{"compound": "Al₂ZnNi₃", "space_group": "No. 123", "method": "HSE06", "atomic volume [Å3/atom]": 12}
{"compound": "Hf₃As₄", "space_group": "No. 220", "method": "r²SCAN", "atomic volume [Å3/atom]": 19}